DFT results

r²SCAN run on Ir4Ni4Ge3Si5 (space group Pm), shear strain of +1.8% between the [100] and [001] directions finished: density of states within about 0.4 eV of the Fermi level = 0.307 states/eV per atom
LDA run on PbWS3Se (space group P3m1), at a pressure of 3 GPa finished: density of states within about 0.2 eV of the Fermi level = 0.611 states/eV per atom
GGA-PBEsol run on Pd (space group Fm-3m), -0.5% axial strain in the [111] direction finished: lattice constant a = 3.875 Å, density = 12.15 g/cm³, mean distance to the nearest neighbour = 2.734 Å, shortest distance from Pd to its first shell of neighbours = 2.734 Å, longest distance from Pd to its first shell of neighbours = 2.746 Å, mean transverse strain = 0.171 % [measured: unstrained Pd (Fm-3m): density = 12.02 g/cm³ (wrought metal); unstrained Pd (fcc, Fm-3m): a = 3.891 Å (powder, 298 K, X-ray diffraction)]
HSE run on SnO, isolated sheet, isotropic in-plane strain of +0.5% finished: calculated band gap = 3.23 eV
GGA-PBE run on ZrSeTe, isolated sheet, +1.6% in-plane uniaxial strain perpendicular to the shortest lattice vector, other dimensions fixed finished: density of states within about 0.2 eV of the Fermi level = 0.242 states/eV per atom
GGA-PBE run on InAgO (space group P-42m) finished: volume = 21.1 Å³ per atom
rSCAN run on AlB2-type YB2 (space group P6/mmm), +0.75% uniaxial strain along [1-100] finished: density of states within about 0.2 eV of the Fermi level = 0.281 states/eV per atom, mean Fermi velocity = 6.571 10⁵ m/s, energy relative to the unstrained cell = 0.700 meV/atom, uniaxial stress, positive in tension = 2.597 GPa
GGA-PBEsol run on AgNiCu2 (space group Cm) finished: volume = 12.4 Å³ per atom